Calculated properties

crystal & space group & case & theory & result \\
\hline
Ga2Mn2Sc2C & C2/m & at 20 GPa & PBEsol & longest distance from Mn to its first shell of neighbours 1.779 Å; change in volume -10.70 % \\
Pb3SnMn2 & Fmm2 & -1.2% biaxial strain in the (001) plane & PBEsol & longest distance from Mn to its first shell of neighbours 2.946 Å; strain normal to the (001) plane 0.678 % \\
Al6Mn & Cmcm & -1.6% uniaxial strain along [010] & r2SCAN & longest distance from Mn to its first shell of neighbours 2.604 Å; mean transverse strain 0.401 % \\
MnTe2 & Cmce & -0.8% biaxial strain in the (001) plane & rev-vdW-DF2 & longest distance from Mn to its first shell of neighbours 2.660 Å; strain normal to the (001) plane 1.006 % \\
Mn4P3 & C2/m & at 12 GPa & r2SCAN & longest distance from Mn to its first shell of neighbours 2.534 Å; change in volume -12.03 % \\
InMn5 & Cmmm & -1% uniaxial strain along [010] & PBEsol & longest distance from Mn to its first shell of neighbours 2.716 Å; mean transverse strain 0.330 % \\
Al2Fe3Mn & Cmmm & at 4 GPa & PBEsol & longest distance from Mn to its first shell of neighbours 2.429 Å; change in volume -1.834 % \\
NiPd3Mn2 & C2/m & -2.4% uniaxial strain along [010] & r2SCAN & longest distance from Mn to its first shell of neighbours 2.967 Å \\
Ni3Co3PtMn & Amm2 & +1.5% biaxial strain in the (010) plane & PBEsol & longest distance from Mn to its first shell of neighbours 2.641 Å; strain normal to the (010) plane -1.917 % \\
NiPt4Mn3 & Cmmm & +2.4% uniaxial strain along [100] & PBEsol & longest distance from Mn to its first shell of neighbours 2.709 Å; mean transverse strain -0.748 % \\
Sn6Mn & Cmcm & at 1 GPa & r2SCAN & longest distance from Mn to its first shell of neighbours 3.302 Å; change in volume -1.874 % \\
Ru3Mn & Pmmn & +1.2% biaxial strain in the (001) plane & r2SCAN & longest distance from Mn to its first shell of neighbours 2.694 Å; strain normal to the (001) plane -0.820 % \\